When orthorhombic YbSi [Cmcm, no. 63] (+3% isotropic strain within the (100) plane) is calculated with PBE (remark: doubtful), the D(E) averaged from about 0.2 eV below to about 0.2 eV above E_F is 0.396 states/eV per atom, the average Fermi velocity is 4.330 10⁵ m/s and the strain energy per atom is 14.21 meV per atom.
When orthorhombic InB2AlP4 [Amm2, no. 38] (-1% axial strain in the [001] direction) is calculated with AM05, the electron band mass is 0.56 m₀.
We ran WC on InGa4P5 [Imm2] (+3% uniaxial strain along [100]) and found that its harmonic average of the effective mass of holes over crystal directions is 0.167 m₀.
We ran rVV10 on CrS2 [P-3m1] and found that its crystal density is 3.634 g/cc, its average nearest-neighbor distance ⟨d_NN⟩ is 2.370 angstrom, its a-axis length is 3.372 angstrom, its c is 5.388 angstrom and its ⟨d⟩ from the S site to its 3 NNs is 2.370 angstrom.